{"compound": "amorphous InGaZnO4 (cooled at 270 K/ps)", "system": "O atom (bonded to 1 In and 2 Ga; 2.55 Å from the defect) at an O vacancy holding one H (charge -1; as H on metal; the missing O was bonded to 1 In, 1 Ga and 2 Zn; nearest metals Ga at 1.9 Å, Zn at 2.1 Å, In at 2.3 Å, Ga at 2.4 Å and Zn at 2.5 Å)", "method": "LAK on r2SCAN geometries", "remark": "such values missed their lab check; a learned potential made the glass; metals trap two of the electrons, and in HSE06 such forms are almost never as stable as charge +1", "¹⁷O C_Q [MHz]": -4.81}